DFT results

Compound	System	Functional	Remark	Zero-point energy difference (products minus reactants) [kJ/mol]
gas-phase reaction Al(CH3)3 + Si(NH2)(OSiH3)3 → Al(NHSi(OSiH3)3)(CH3)2 + CH4	second reactant: a molecular model of an amino group on oxide; surface modeled: silicon oxynitride	ωB97X-D3(BJ)	the new group bends back onto the metal, which a surface may not allow	3.3